When the reaction Ru(EtCp)(dmpd)* → Ru(CH3C(CH)CHC(CH2)CH3)(EtCp)* + H* on Ru(0001) precovered with 7.5 CO per nm² (1.59 nm² cell, dmpd: 2,4-dimethylpentadienyl) is calculated with harmonic transition-state theory on rev-vdW-DF2 (remark: this method missed its lab check on clean surfaces' barriers; any barrier to entering the layer is left out; may be too fast, as any rise to the separated fragments isn't counted), the log10 of the reaction probability per collision from the gas (300 °C, if the layer doesn't block it) is 0.0.
We ran harmonic transition-state theory on r2SCAN+rVV10//rev-vdW-DF2 on HCOOH* dissociation to CHOH* + O* on CH2CHCH2/Ir(111) with 2.9 CH2CHCH2 species/nm² (simulation cell of 1.03 nm² in the surface plane) (remark: the same calculation in rev-vdW-DF2 missed its lab check on clean surfaces' barriers; any barrier to entering the layer is left out) and found that its log10 of the reaction probability per collision from the gas (300 °C, if the layer doesn't block it) is -5.4.